DFT results

## Rb$_{3}$ScBr$_{6}$ (R$\bar{3}$)
DSH results
theoretical bandgap energy: 7.23 eV

## CsCd2BO3BrCl (R3)
r2SCAN results
m$_{h}$* (harmonic average over directions): 2.181 m_0

## Cu$_{2}$HgSnS$_{2}$Te$_{2}$ (Fmm2)
HSE06 results
average volume per atom: 25.9 Å^3/atom

## La$_{5}$Te (P4/mmm)
HISS results
theoretical bandgap energy: 0.00 eV

## Na$_{2}$HgSiS$_{4}$ (I$\bar{4}$2m)
AM05 results
theoretical bandgap energy: 1.42 eV

## NbMo$_{2}$Al$_{9}$ (Fmmm)
PET-OMAD-S (machine-learned potential) results
average volume per atom: 15.1 Å^3/atom

## CaTiV2O8 (I-4m2), on the lattice of CaZrV2O8
r2SCAN results
theoretical minimum direct band gap: 1.856 eV

## L21 GdCu$_{2}$In
HSE12s results
lowest optical phonon frequency at Γ (imaginary shown as negative): 106.8 cm-1